Computed values

When tricarbonyl(trimethylenemethane)ruthenium adsorbed on a full inhibitor layer of trimethoxy(propyl)silane (bound by Si(nPr)(OMe)3 → SiC6H15O3* + ½ H2; 1.4 per nm²) on bare Co(0001) slab (10 Pa gas pressure, 1.47 nm² cell) is calculated with transition-state theory on rev-vdW-DF2//r2SCAN+rVV10 (remark: not checked against measurements; it binds more strongly between the inhibitors; with estimated vibrations), the log10 of the equilibrium fractional coverage of the molecular (non-dissociated) precursor state at 250 °C, ignoring its reactions is -10.1.
When the reaction Hf(NMe2)4 → C8H23HfN4* + H* (by C-H scission; Hf(NMe2)4 = tetrakis(dimethylamido)hafnium) at a full inhibitor layer of butanethiol (bound by BuSH → C4H9S* + ½ H2; 5.9 per nm²), less one molecule per cell, on bare Cu(100) slab (10 Pa gas pressure, 1.01 nm² cell) is calculated with transition-state theory on optB88-vdW//r2SCAN+rVV10 (remark: not checked against measurements; a higher saddle may lie on the way; a product has no bond to the surface, and might desorb; the reference layer relaxed to a lower form; with estimated vibrations), the base-10 logarithm of the per-site net rate in s⁻¹ at 150 °C, assuming no competing reactions is -27.0, the base-10 logarithm of the per-site net rate in s⁻¹ at 250 °C, assuming no competing reactions is -22.9 and the base-10 logarithm of the per-site net rate in s⁻¹ at 350 °C, assuming no competing reactions is -20.0.
When the reaction [C6H5N]H* + ZrCp(NMe2)3 → [C6H5N]Zr(C5H5)(NMe2)2* + HNMe2 (ZrCp(NMe2)3 = (cyclopentadienyl)tris(dimethylamido)zirconium) at a full inhibitor layer of aniline (bound by aniline + OH* → C6H6N* + H2O; 4.2 per nm²) on a-HfO2 with an OH site density of 6.7 sites/nm² (A = 1.19 nm² per cell) is calculated with optB88-vdW//r2SCAN+rVV10 (remark: not checked against measurements; from a constrained structure, not a true saddle; one patch of a glass that a learned potential made), the energy of the transition state with respect to the separated reactants is 2.57 eV and the reaction barrier from the adsorbed state is 3.52 eV.
When the reaction Mo(PhEt)* + H2 → MoH(PhEt·H)* on amorphous WO3 with 4.1 OH per nm² (a model of tungsten's native oxide), carrying the product of Mo(PhEt)2 → Mo(PhEt)* + PhEt (A = 1.46 nm² per cell) is calculated with rev-vdW-DF2//r2SCAN+rVV10 (remark: not checked against measurements; a higher saddle may lie on the way; a lower path may exist; one patch of a glass that a learned potential made; the precursor's own reaction is doubtful), the reaction barrier from the adsorbed state is 0.46 eV and the energy of the transition state with respect to the separated reactants is 0.35 eV.
When the reaction MoF6 → MoF5* + F* at a full inhibitor layer of butanal (bound by butanal → C4H7O* + ½ H2; 4.0 per nm²), less one molecule per cell, on bare W(110) slab (10 Pa gas pressure, 1.48 nm² cell) is calculated with transition-state theory on rev-vdW-DF2//r2SCAN+rVV10 (remark: not checked against measurements; the product can fall back, so it assumes a further step that takes 1 s; with estimated vibrations), the base-10 logarithm of the per-site net rate in s⁻¹ at 250 °C, assuming no competing reactions is 0.9, the base-10 logarithm of the per-site net rate in s⁻¹ at 400 °C, assuming no competing reactions is 0.7 and the base-10 logarithm of the per-site net rate in s⁻¹ at 550 °C, assuming no competing reactions is 0.6.
We ran transition-state theory on rev-vdW-DF2//r2SCAN+rVV10 on the reaction [C5HF6O2]* + Mo(CO)6 → [C5HF6O2]Mo(CO)5* + CO at a full inhibitor layer of hexafluoroacetylacetone (enol) (bound by Hhfac → C5HO2F6* + ½ H2; 2.8 per nm²), less one molecule per cell, on bare TiN(100) surface (10 Pa gas pressure, 1.78 nm² cell) (remark: not checked against measurements; from a constrained structure, not a true saddle; its electronic state is in doubt; with estimated vibrations) and found that its base-10 logarithm of the unimolecular rate constant from the adsorbed state in s⁻¹ at 250 °C is -15.8.
We ran transition-state theory on r2SCAN+rVV10 on the reaction C4H9S* + H2 → BuSH + H* at a full inhibitor layer of butanethiol (bound by BuSH → C4H9S* + ½ H2; 5.9 per nm²) on bare Mo(110) (1.54 nm² cell, gas at 10 Pa) (remark: this method missed its lab check on layers' densities and losses; a higher saddle may lie on the way; an upper limit; the loss may only thin the layer) and found that its base-10 logarithm of the per-site net rate in s⁻¹ at 150 °C, assuming no competing reactions is -13.7, its base-10 logarithm of the per-site net rate in s⁻¹ at 250 °C, assuming no competing reactions is -9.4, its base-10 logarithm of the per-site net rate in s⁻¹ at 350 °C, assuming no competing reactions is -6.6 and its base-10 logarithm of the per-site net rate in s⁻¹ at 450 °C, assuming no competing reactions is -4.6.
When the reaction O-H* + Ru(tmm)(CO)3 → O-Ru(CO)3(tmm·H)* (Ru(tmm)(CO)3 = tricarbonyl(trimethylenemethane)ruthenium) at a full inhibitor layer of octylphosphonic acid (bound by OctPO3H2 + OH* → PC8H18O3* + H2O; 4.1 per nm²), less one molecule per cell, on a-SiO2 with an OH site density of 4.1 sites/nm² (10 Pa gas pressure, 1.45 nm² cell) is calculated with transition-state theory on ωB97M-V//r2SCAN+rVV10 (remark: not checked against measurements; an unconfirmed saddle; one patch of a glass that a learned potential made; the product can fall back, so it assumes a further step that takes 1 s; the reference layer relaxed to a lower form; the slab has a lower form; with estimated vibrations), the base-10 logarithm of the per-site net rate in s⁻¹ at 150 °C, assuming no competing reactions is -23.3, the base-10 logarithm of the per-site net rate in s⁻¹ at 250 °C, assuming no competing reactions is -21.6 and the base-10 logarithm of the per-site net rate in s⁻¹ at 350 °C, assuming no competing reactions is -20.4.
When the reaction CoCp2 → Co(C5H5)* + C5H5* (CoCp2 = bis(cyclopentadienyl)cobalt) at a full inhibitor layer of bis(dimethylamino)dimethylsilane (bound by SiMe2(NMe2)2 → SiC6H17N2* + ½ H2; 1.9 per nm²) on bare Ru(0001) slab (A = 1.57 nm² per cell) is calculated with rev-vdW-DF2//r2SCAN+rVV10 (remark: not checked against measurements; from a constrained structure, not a true saddle; the inhibitors move aside, over an unknown barrier), the energy of the transition state with respect to the separated reactants is 0.49 eV, the reaction barrier from the adsorbed state is 1.14 eV and the change in transition-state energy due to the inhibitor (inhibited − uninhibited, most favorable site on each) is 1.52 eV.
When H2 adsorbed on a full inhibitor layer of acetylacetone (enol) (bound by Hacac → C5H7O2* + ½ H2; 2.4 per nm²) on bare Pt(111) slab (A = 1.67 nm² per cell) is calculated with r2SCAN+rVV10, the minimum distance between hydrogen atoms of the molecule and surface hydrogen atoms is 2.56 Å and the sum of the Bader net atomic charges over the adsorbed molecule is 0.00 e.
We ran optB88-vdW//r2SCAN+rVV10 on the reaction Si-H* + MoCl5 → Si-MoCl4* + HCl on β-Si3N4(0001) with 6.0 Si-H and 6.0 NH per nm² (1.50 nm² cell) (remark: r2SCAN+rVV10 missed its lab check on barriers; an approximate top, which may be no true saddle; includes a rearrangement of the surface; the adsorbed molecule has a nearly broken bond) and found that its reaction barrier from the adsorbed state is 1.04 eV.
We ran transition-state theory on r2SCAN+rVV10 on H2 adsorbed on a full inhibitor layer of acetylacetone (enol) (bound by Hacac + OH* → C5H7O2* + H2O; 2.5 per nm²) on native-oxide model for ruthenium consisting of a disordered RuO2 layer on Ru(0001) with 3.8 OH per square nanometre (10 Pa gas pressure, 1.57 nm² cell) (remark: this method missed its lab check on layers' densities and losses; may be too slow, as its settled product isn't used; one patch of a glass that a learned potential made) and found that its log10 of the equilibrium fractional coverage of the molecular (non-dissociated) precursor state at 250 °C, ignoring its reactions is -7.6.
We ran optB88-vdW//r2SCAN+rVV10 on the reaction [C4H9O3P]* + HfCl4 → Cl* + [C4H9O3P]HfCl3* at a full inhibitor layer of butylphosphonic acid (bound by BuPO3H2 → PC4H10O3* + H*; 2.8 per nm²), less one molecule per cell, on model of the native oxide film on cobalt, wurtzite CoO(0001) with bridging OH at a surface density of 5.7 nm⁻² (A = 1.40 nm² per cell) (remark: not checked against measurements; from a constrained structure, not a true saddle; this method nearly closes the oxide's gap) and found that its energy of the transition state with respect to the separated reactants is -1.91 eV and its reaction barrier from the adsorbed state is 1.07 eV.
We ran transition-state theory on HSE06-D3(BJ)//r2SCAN+rVV10 on the reaction [C4H9S]* + HfCl4 → Cl* + [C4H9S]HfCl3 at a full inhibitor layer of butanethiol (bound by BuSH + NH2* → C4H9S* + NH3; 3.4 per nm²) on Si(100)(2×1) saturated with one NH2/H pair per dimer (all NH2 on one side of the row) (10 Pa gas pressure, 1.18 nm² cell) (remark: not checked against measurements; an unconfirmed saddle; the separated products may be too high; with estimated vibrations) and found that its base-10 logarithm of the per-site net rate in s⁻¹ at 150 °C, assuming no competing reactions is -4.7, its base-10 logarithm of the per-site net rate in s⁻¹ at 250 °C, assuming no competing reactions is -3.7 and its base-10 logarithm of the per-site net rate in s⁻¹ at 350 °C, assuming no competing reactions is -3.1.